DFT results

According to PBEsol on HSE06 geometries, substitutional Mn on the Ga site complexed with substitutional Mg on the Ga site in gallium mononitride (charge 0, spin 3/2, about Cs symmetry, nucleus: Ga with 4 N at 1.94 to 1.98 Å, 3.18 Å from the atom with the most spin, mean of 2 alike) (remark: the isotropic part lacks core polarization) has an isotropic ⁶⁹Ga hyperfine coupling a of 35.5 MHz and an axial ⁶⁹Ga hyperfine coupling b (A∥ = a + 2b) of 2.44 MHz. At the HSE06 level, a H interstitial complexed with substitutional Ti on the Ga site in β-gallium sesquioxide (charge +1, spin 1/2, on the Ga site with 6 O at a mean 2.00 Å, about C1 symmetry, nucleus: Ga with 4 O at 1.83 to 1.88 Å, 3.46 Å from the atom with the most spin) (remark: rough, as it's sensitive to the k-mesh; the isotropic part lacks core polarization) shows an isotropic ⁶⁹Ga hyperfine coupling a of 16.5 MHz and an axial ⁶⁹Ga hyperfine coupling b (A∥ = a + 2b) of 0.74 MHz.